low-cristobalite SiO2(101) (single-silanol coverage: 4.9 nm⁻²), loss peak (mostly the O-H stretch of weakly hydrogen-bonded OH bonded to Si; the higher in wavenumber of 2 such) in the infrared difference spectrum (after less before, reacting groups only, field normal to the surface, 20 cm-1 line width) of the step O-H* + SiMe3(OEt) → O-SiMe2(OEt)* + CH4, 1.6 nm² cell; r2SCAN+rVV10 (remark: not checked against measurements; the product may have lower forms); infrared intensity lost (per cell, as that of one line of the same height) 7.6 km/mol